Computed values

| crystal | space group | case | functional | remark | result |
|---|---|---|---|---|---|
| Sr2AgCuAs2 | P-6m2 | neutral Ag-on-Cu antisite, 24-atom cell, from the pure elements | r2SCAN+D4 | - | defect formation energy -0.1 eV |
| WPd4 | R-3m | (10-11) surface, 4.8 Å film | EAM (force field) | - | E_surf 1.8 J m-2 |
| Cs2CaMgBi2 | P-4m2 | - | HSEsol | - | theoretical band gap 1.1 eV |
| (010)-oriented Ga2AlAsTe3 surface | Cm | slab thickness = 8.2 Å | PET-OMat-S (machine-learned potential) | - | E_surf 0.3 J m-2 |
| ordered Mg2.5Zn0.5N2 | Pmmn | substitutional phosphorus on the nitrogen site (PN) (6-fold site), substitution level 1/16 | GW (G₀W₀@r2SCAN) | - | theoretical widest DOS gap near the Fermi level EF 1.955 eV; theoretical electronic gap between occupied and empty levels 1.955 eV |
| ordered Ga0.5Al0.5Cl2 | P2_1/c | substitutional sulfur on the chlorine site (SCl) (site 2 of 4), substitution level 1/16 | r2SCAN+rVV10 | - | substitution energy 2.0 eV |
| La8Rh3Co | R-3m | - | r2SCAN meta-GGA | - | DOS near EF (about ±0.4 eV) 0.937 states/eV per atom |
| CaZrO3 | - | (010) film, about 10 Å thick (on the ordered crystal's own axes) | HISS | - | ionization energy 4.4 eV |
| SnW2MoS8 | Pmm2 | - | GFN1-xTB (tight binding) | doubtful: it relaxed to a cell whose proportions differ from the given one's by over 8% | DOS near EF (about ±0.4 eV) 0.138 states/eV per atom |
| Si4C3Ge | Pmn2_1 | neutral missing silicon atom (VSi) (next to 3 C and 1 Ge), calculated in a cell of 32 atoms | r2SCAN+SOC | - | DOS near EF (about ±0.4 eV) 0.098 states/eV per atom |
| Hf3Mn2Ag | P4/mmm | - | PBEsol+SOC | - | DOS near EF (about ±0.2 eV) 0.807 states/eV per atom |
| SbSe2 | P-3m1 | - | r2SCAN+D3(BJ) | - | DOS near EF (about ±0.2 eV) 0.537 states/eV per atom; avg. Fermi velocity vF 4.745 10⁵ m/s |
| ullmannite-type IrSbSe | P2_13 | - | PET-OMAD-S (machine-learned potential) | - | average volume per atom 20 Å³/atom |
| stannite-type Cu2ZnSnSe4 | - | substitutional rhodium on the copper site (RhCu), Rh doping level: 10% | PBEsol+DMFT | - | maximum dynamically screened moment of a d shell in the paramagnetic state 1.410 μ_B; maximum short-time (τ = 0) d-shell moment 1.675 μ_B |
| Y5Bi4Te | I4/m | neutral yttrium antisite on the bismuth site (YBi), calculated in a cell of 30 atoms | DFT-LDA | - | DOS near EF (about ±0.4 eV) 0.485 states/eV per atom |
| Zn3AsBr2I | Pm | - | DFT (PBEsol) | - | a-axis length 6.646 Å; b 4.130 Å; lattice parameter c 7.273 Å |
| Mg2Ir2Si | P4/mbm | neutral missing silicon atom (VSi), 40 atoms per supercell, pure elements as reference | optPBE-vdW | doubtful: it includes the strain energy of another functional's geometry | defect formation energy 1.8 eV |
| (110)-oriented Sr2Sc2O5 surface | C2/m | slab thickness = 7.7 Å | DFT (PBEsol) | - | E_surf 1.1 J m-2 |
| GeHfO3 | R3m | - | HSE06 hybrid DFT | - | enthalpy of formation -2.5 eV atom⁻¹ |
| CoAuSn4 | P4/mmm | - | BLYP | - | theoretical band gap 0.0 eV |
| LiSr4Fe3O12 | Im-3m | neutral native oxygen interstitial (O_i), 40 atoms per supercell, pure elements as reference | r2SCAN meta-GGA | - | defect formation energy 1.3 eV |
| Na2CdSiSe3S | Cm | - | PET-OMAD-S (machine-learned potential) | - | bulk elastic modulus 28 GPa |
| (100)-oriented LiZnPO4 surface | I-4 | slab thickness = 11.8 Å | HSE06 hybrid DFT | - | ionization energy 8.8 eV |
| Cu2CrS4 | P-42m | sheet, 3 layers | DFT-LDA | - | electron affinity 5.4 eV |